First-principles data

Q: What does revPBE+D3(BJ) give for a sheet of SnGeS2Se2 in Pm (2 layers) (remark: doubtful)?
A: The electron affinity is 5.35 eV.

Q: What does DFT-LDA give for a sheet of MoSeTe in P63mc (1 layer) (remark: doubtful)?
A: The electron affinity is 4.41 eV.